First-principles data

Calculations on trigonal Al2Ge2La in P-3m1 with SOGGA yield a DOS near E_F (about ±0.4 eV) of 0.371 states/eV per atom. With BEEF-vdW, we obtain for monoclinic GeSi7Ti3W in P2 a DOS near E_F (about ±0.4 eV) of 0.318 states/eV per atom. Calculations on N on the C site (N(C)) (site 5 of 6) in trigonal C6Mo3Si2Ti in P3m1 (sublattice concentration 1/24) with HSE06 hybrid DFT (remark: doubtful: the cells may differ in a second way, such as a distortion that only some of them made, so their differences needn't come from the stated change) yield a DOS near E_F (about ±0.4 eV) of 0.282 states/eV per atom. With r2SCAN meta-GGA, we obtain for a neutral B interstitial in Pd2AuAg2In2 in C2/m (28-atom cell) a DOS near E_F (about ±0.4 eV) of 0.283 states/eV per atom.